band alignment (HSE06, as a correction to r2SCAN+rVV10) gives the (11-1) Sr2FeTaO6 surface in C2/m, no. 12 (remark: from the mean of two faces 2.4 eV apart; about 1.3 eV less on a face of like energy) a ΔEc relative to InP (HSE06, most stable surface) of 1.99 eV.